{"compound": "monoclinic Sr2SiF8", "space_group": "No. 12", "method": "r²SCAN", "remark": "doubtful", "hole effective mass (harmonic mean over directions) [mₑ]": 2.742}